Calculated properties

r2SCAN+rVV10 on r2SCAN geometries predicts that brittle cleavage parallel to the (011) crystallographic plane of TiSi2 (space group Cmcm) (C49 structure, axes a < c < b, a corrugated cut whose sides interlock by 0.40 Å, with Si outermost on both sides) (remark: not checked against measurements) has a relaxed work of separation (both faces together, in the 1×1 cell) of 3.85 J/m². r²SCAN predicts that brittle cleavage parallel to the (0001) crystallographic plane of Zr (space group P6_3/mmc) (cut between atomic planes 2.58 Å apart) (remark: not checked against measurements; r2SCAN probably overstates the clean faces' magnetism) has a relaxed work of separation (both faces together, in the 1×1 cell) of 3.43 J/m², a rigid work of separation (both faces together, unrelaxed) of 3.53 J/m², a peak traction (in rigid separation) of 18.4 GPa, an opening at the peak traction of 0.95 Å and a rigid work of separation per broken bond of 0.67 eV. PBEsol on rescaled r2SCAN geometries gives brittle cleavage parallel to the (11-20) crystallographic plane of TiB2 (space group P6/mmm) (AlB2-type structure, cut between atomic planes 1.51 Å apart, with Ti and B outermost on both sides) (remark: not checked against measurements) a relaxed work of separation (both faces together, in the 1×1 cell) of 8.92 J/m², a rigid work of separation (both faces together, unrelaxed) of 9.01 J/m² and a peak traction (in rigid separation, estimated at r2SCAN's peak opening) of 70.7 GPa. r²SCAN predicts that cleavage on the (001) plane of NiGe (space group Pnma) (MnP-type structure, axes b < a < c, cut between atomic planes 1.00 Å apart, with Ge outermost on both sides, reconstructed in a cell of 5.31 × 6.91 Å) (remark: not checked against measurements) has a relaxed work of separation (both faces together, for the lowest structure found in r2SCAN) of 2.95 J/m². r²SCAN predicts that cleavage fracture on a (0001) plane decorated with Ta_Ru substitutional defects in Ru (space group P6_3/mmc) (7.9 Ta per nm² or 1 per 2 primitive cells of the plane, neutral cell, cut between atomic planes 2.13 Å apart) (remark: not checked against measurements) has a relaxed work of separation (both faces together) of 5.61 J/m². r2SCAN+rVV10 on r2SCAN geometries predicts that cleavage on the (100) plane of SiO2 (space group P42/mnm) (rutile-type structure, cut between atomic planes 0.47 Å apart, with O outermost on both sides) (remark: not checked against measurements) has a relaxed work of separation (both faces together, in the 1×1 cell) of 3.27 J/m², a rigid work of separation (both faces together, unrelaxed) of 5.37 J/m² and a peak traction (in rigid separation, estimated at r2SCAN's peak opening) of 45.2 GPa. HSE06 on r2SCAN geometries gives brittle cleavage parallel to the (311) crystallographic plane of C (space group Fd-3m) (cut between atomic planes 0.80 Å apart, reconstructed in a cell of 4.36 × 5.03 Å at 107°) (remark: not checked against measurements) a relaxed work of separation (both faces together, for the lowest structure found in r2SCAN) of 9.74 J/m².